First-principles data

MS-B86bl predicts that Ti3Rh2Cu2Al [No. 25] ((001) in-plane biaxial strain of +2.4%) has a spectral reflectance at 589 nm of 51.87 %, a refractive index at a wavelength of 589 nm of 3.355, an imaginary part of the refractive index at 589 nm of 2.986, a refractive index at a wavelength of 193 nm of 1.286 and an imaginary part of the refractive index at 193 nm of 2.232. r2SCAN predicts that A15 Cr3Ge (remark: doubtful: two programs disagree under PBEsol) has an imaginary part of the refractive index at 589 nm of 4.944.